DFT results

Formula; Space group; System; Method; Remark; Work function [eV]
Au2Al; -; (001) film, about 9 Å thick, with In for the outermost Au; GGA-PBE; -; 3.9
TiTaS2(100) surface; Imm2, orthorhombic; 9.8-Å-thick slab; GGA-PBEsol; -; 3.9
TaNbAsP(100) surface; Imm2, orthorhombic; 6.7-Å-thick slab; GGA-PBE; -; 4.6
GeSb2Se4; -; neutral Sb vacancy defect (v_Sb) (site 1 of 2) in a sheet, supercell size: 28 atoms; rev-vdW-DF2; doubtful; 5.6
NiCu2Al(11-20) surface; R-3m, rhombohedral; 3.9-Å-thick slab; GGA-PBEsol; -; 4.6
B2 TaW(110) surface; -; 6.9-Å-thick slab; r²SCAN; -; 4.9
NaBi(110) surface; P4/mmm, tetragonal; 4.9-Å-thick slab; optB88-vdW; -; 3.4
HfTiN; Pmn21; (010) surface, 10.3 Å film; GGA-PBE; -; 3.7
YbBiSb(010) surface; Amm2, orthorhombic; 9.1-Å-thick slab; r²SCAN; -; 3.7
IrNiSi2(110) surface; Pmm2, orthorhombic; 6.7-Å-thick slab; GGA-PBEsol; -; 4.9
Fe3Sn; -; (0001) film, about 8 Å thick, with Ga for the outermost Sn; GGA-PBEsol; -; 4.8
Ti2CTe2; I4/mmm, tetragonal; nanosheet, N = 2 layers; rVV10; -; 4.7